Calculated properties

Calculations on KRbAgRhF₆ [F4̄3m] with OFR2 (remark: doubtful: the cell and its end members may not have kept one structure) yield an energy of mixing ΔE_mix (reference states: Rb₂AgRhF₆ and K₂AgRhF₆, both in space group Fm3̄m) of 0.542 meV atom⁻¹.